First-principles data

| Crystal | Space group | Case | Method | Remark | Conduction-band effective mass [mₑ] | measured |
|---|---|---|---|---|---|---|
| Tl3AsS3 | R3m | (11-20)-plane biaxial strain: +1% | PBEsol | - | 0.33 | - |
| Mg4ZrSnO8 | P2/m | (001)-plane biaxial strain: +3% | PBEsol | - | 0.38 | - |
| PbTi2SnO6 | P4/mmm | - | mBJ | doubtful | 0.87 | - |
| Ga3AlAs4 | Amm2 | -4.5% uniaxial deformation along [001] | r2SCAN | - | 0.06 | - |
| PtZrTiS6 | - | sheet, on the lattice of HfZrTiS6 | PBEsol | - | 1.06 | - |
| Hg2ZnTe3 | C2 | -0.5% uniaxial strain along [100] | LDA | - | 0.23 | - |
| YInGa2O6 | P-3m1 | (0001)-plane biaxial strain: -3% | LAK | - | 0.33 | - |
| cubic perovskite CaHfO3 | Pm-3m | at 1.5 GPa | PBE | - | 0.50 | - |
| WMo3S8 | Imm2 | +2.4% biaxial strain in (010), no Poisson relaxation | GFN1-xTB (tight binding) | doubtful: it relaxed to a cell whose proportions differ from the given one's by over 8% | 0.78 | - |
| SiGeO4 | Pnc2 | - | PBE | - | 0.30 | - |
| BaPbHf2O6 | P4/mmm | - | PBE | doubtful | 0.84 | - |
| AgZn2GaO4 | P2/m | +2.4% uniaxial strain along [001] | PBEsol | - | 0.38 | - |
| InGa2AlO6 | Cm | - | LDA | - | 0.22 | - |
| Al3PAs2 | P3m1 | - | r2SCAN+rVV10 | - | 0.32 | - |
| WO3 | Pm-3m | -4.5% uniaxial strain along [001] | vdW-DF-cx | doubtful | 0.22 | unstrained WO3 (P21/c): electron mass 0.9 m_e (298 K, approximate value) |
| LaBiAl2O6 | R32 | - | PBE | - | 0.33 | - |
| PAsO4 | Pnma | (100)-plane biaxial strain: -1% | LDA | - | 1.19 | - |
| CaZnNI | R3m | - | r2SCAN | - | 0.18 | - |
| Ba2HfSi2O8 | P4bm | - | PBE | - | 0.48 | - |
| Pb2HfZrO6 | P4/mmm | - | r2SCAN | doubtful | 0.29 | - |
| AlB7P8 | Imm2 | - | LDA | - | 0.34 | - |
| WMoS4 | - | sheet, under an in-plane biaxial strain of +1% | GFN1-xTB (tight binding) | - | 0.48 | - |
| rutile TiO2 | P42/mnm | +4.5% shear strain between [001] and [100] | rev-vdW-DF2 | doubtful | 0.84 | unstrained TiO2 (anatase, I41/amd): electron mass 1 m_e (single crystal) |
| disodium peroxide (NaO) | Immm | -3.6% biaxial strain in (010), no Poisson relaxation | PBE | - | 0.77 | - |